Calculated properties

intermediate of the gas-phase silylation Mo(CH2CHCH2)Cp(CO)2 + Si2Cl6 → Mo(SiCl3)Cp(CO)2 + SiCl3CH2CHCH2, singlet, whose only reacting bonds are the old Mo-C and the new Mo-Si, off the path by ωB97X-D3(BJ) -> Mo-C internuclear distance for the bond broken in going from reactants to products 2.32 Å, Mo-C MBO (bond broken on reaction) 0.97, interatomic distance for the Si–Si bond that undergoes cleavage 3.64 Å, MBO(Si–Si), bond broken by the reaction 0.00, separation of the molybdenum and silicon atoms between which the reaction forms a bond 2.51 Å, Mo-Si Mayer bond order (bond formed by the reaction) 0.89